Simulation summary

r2SCAN + SOC predicts that HgInAlTe2Se2 [P1] has a valence spin splitting of 9 meV, a valence spin splitting coefficient α of 0.28 eV Å, a conduction spin splitting of 8 meV and a conduction spin splitting coefficient α of 0.42 eV Å. r2SCAN + SOC gives monoclinic SrLaMnN4 [P21/m] a valence spin splitting of 0.00 meV, a valence spin splitting coefficient α of 0.00 eV Å, a conduction spin splitting of 0.00 meV and a conduction spin splitting coefficient α of 0.00 eV Å. r2SCAN + SOC predicts that Ba6AsP3 [R3] has a valence spin splitting of 0.00 meV, a valence spin splitting coefficient α of 0.07 eV Å and a conduction spin splitting of 0.00 meV. r2SCAN + SOC predicts that trigonal KCuZrCl6 [P-31c] has a valence spin splitting of 0.00 meV, a valence spin splitting coefficient α of 0.00 eV Å, a conduction spin splitting of 0.00 meV and a conduction spin splitting coefficient α of 0.00 eV Å. r2SCAN + SOC gives BaAgAlF6 [P312] a valence spin splitting of 0.00 meV and a conduction spin splitting of 0.00 meV. r2SCAN + SOC gives RbAgZn2Cl6 [C2/c] a valence spin splitting of 0.00 meV, a valence spin splitting coefficient α of 0.00 eV Å, a conduction spin splitting of 0.00 meV and a conduction spin splitting coefficient α of 0.00 eV Å. r2SCAN + SOC gives tetragonal MgAl2S4 [I-4] a valence spin splitting of 5 meV and a conduction spin splitting of 0.00 meV. r2SCAN + SOC predicts that monoclinic RbBaAsSe4 [P21/m] has a valence spin splitting of 0.00 meV, a valence spin splitting coefficient α of 0.00 eV Å, a conduction spin splitting of 0.00 meV and a conduction spin splitting coefficient α of 0.00 eV Å. r2SCAN + SOC gives AgTe2F11 [Ima2] a valence spin splitting of 0.00 meV, a valence spin splitting coefficient α of 0.05 eV Å and a conduction spin splitting of 2 meV. r2SCAN + SOC gives monoclinic C5H8N4O4 [Cc] a valence spin splitting of 0.00 meV and a conduction spin splitting of 0.00 meV. r2SCAN + SOC predicts that monoclinic Be2PtBr8 [C2/m] has a valence spin splitting of 0.00 meV, a valence spin splitting coefficient α of 0.00 eV Å, a conduction spin splitting of 0.00 meV and a conduction spin splitting coefficient α of 0.00 eV Å. r2SCAN + SOC predicts that tetragonal PtScTaO6 [P42nm] has a valence spin splitting of 24 meV, a conduction spin splitting of 0.00 meV and a conduction spin splitting coefficient α of 0.11 eV Å. r2SCAN + SOC gives monoclinic SrIn2Cl4 [C2/m] a valence spin splitting of 0.00 meV, a valence spin splitting coefficient α of 0.00 eV Å, a conduction spin splitting of 0.00 meV and a conduction spin splitting coefficient α of 0.00 eV Å. r2SCAN + SOC gives orthorhombic CsK2BO3 [Pmmn] a valence spin splitting of 0.00 meV, a valence spin splitting coefficient α of 0.00 eV Å, a conduction spin splitting of 0.00 meV and a conduction spin splitting coefficient α of 0.00 eV Å. r2SCAN + SOC predicts that triclinic C18H18ClFeN [P-1] has a valence spin splitting of 0.00 meV, a valence spin splitting coefficient α of 0.00 eV Å, a conduction spin splitting of 0.00 meV and a conduction spin splitting coefficient α of 0.00 eV Å. r2SCAN + SOC predicts that orthorhombic ZrGeTe3Se [Cmc21] has a valence spin splitting of 29 meV, a valence spin splitting coefficient α of 0.48 eV Å and a conduction spin splitting of 0.00 meV.